| Compound | Case | Method | Remark | IAO atomic charge of nitrogen in the electronic ground state [e] |
|---|---|---|---|---|
| Al2O3 on InGaZn4O7 (both amorphous) | added N atom (bonded to 1 O at 1.54 Å and 3 Al at 1.89 to 1.96 Å; 5.3 Å into the amorphous Al2O3 from the interface) at an O vacancy with added N (charge +1; 5.3 Å into the amorphous Al2O3 from the interface) in a stack | HSE06 | one small model of the interface | -0.67 |
| Al2O3 on (0001)-oriented GaN | N atom (bonded to 4 Ga at 1.88 to 2.10 Å; 2.5 Å from the defect's centre; 3.6 Å into the GaN from the interface at the Ga face (0001) of GaN) at a Ga vacancy (charge -3; 6.1 Å into the GaN from the interface at the Ga face (0001) of GaN) in a stack | HSE06 | one small model of the interface; the glass has partly ordered | -0.91 |
| Si3N4 on the polar planes of Al0.25Ga0.75N | N atom (bonded to 1 Si at 1.78 Å, 1 Al at 1.92 Å and 2 Ga at 1.99 to 2.07 Å; 0.0 Å from the defect's centre; 0.6 Å into the Al0.25Ga0.75N from the interface at the N face (000-1) of Al0.25Ga0.75N) at an N dangling bond (backed by two Ga and one Al) (charge +1; 0.6 Å into the Al0.25Ga0.75N from the interface at the N face (000-1) of Al0.25Ga0.75N) in a stack | HSE06 | one small model of the interface; the defect has rebonded away from its first site | -0.95 |
| SiO2/Si3N4 | N atom (bonded to 3 Si at 1.72 to 1.74 Å; 2.5 Å from the defect's centre; 3.2 Å into the amorphous Si3N4 from the interface) at an N dangling bond (backed by two Si) with Se in place of the N (charge 0; 5.6 Å into the amorphous Si3N4 from the interface) in a stack | HSE06 | one small model of the interface | -1.17 |
| SiO2 on the polar planes of GaN | N atom (bonded to 3 Ga at 1.87 to 1.94 Å and 1 Ge at 2.03 Å; bonded to the added Ge; 1.6 Å into the GaN from the interface at the Ga face (0001) of GaN) at a Ga dangling bond (backed by three N) with Ge in place of the Ga (charge 0; 0.4 Å into the GaN from the interface at the Ga face (0001) of GaN) in a stack | HSE06 | one small model of the interface | -0.87 |
| Al2O3 on In3GaZn2O8 (both amorphous) | added N atom (bonded to 1 O at 1.54 Å, 1 Al at 1.89 Å, 1 Ga at 2.04 Å and 1 In at 2.25 Å; 0.1 Å into the amorphous In3GaZn2O8 from the interface) at an O vacancy with added N (charge +1; 0.1 Å into the amorphous In3GaZn2O8 from the interface) in a stack | HSE06 | one small model of the interface | -0.59 |
| Si(001)–Si2N2O interface | N atom (bonded to 3 Si at 1.69 to 1.75 Å; 2.9 Å from the defect's centre; 3.6 Å into the amorphous Si2N2O from the interface) at an N vacancy (charge +1; 4.6 Å into the amorphous Si2N2O from the interface) in a stack | HSE06 | one small model of the interface | -1.09 |
| Al2SiO5 on (0001)-oriented GaN | N atom (bonded to 3 Ga at 1.92 to 1.94 Å; 0.0 Å from the defect's centre; 1.2 Å into the GaN from the interface at the N face (000-1) of GaN) at an N dangling bond (backed by three Ga) (charge 0; spin moment 1 μB; 1.2 Å into the GaN from the interface at the N face (000-1) of GaN) in a stack | HSE06 | one small model of the interface | -0.57 |
| Al2O3 on InGaZnO4 (both amorphous) | added N atom (bonded to 1 N at 1.08 Å; 0.5 Å into the amorphous InGaZnO4 from the interface) at an O vacancy with 2 N in place of 2 O beside it (charge +6; 0.1 Å into the amorphous Al2O3 from the interface) in a stack | HSE06 | one small model of the interface; includes a wider rearrangement of the stack; an unsure alignment; atoms move off their sites | 0.16 |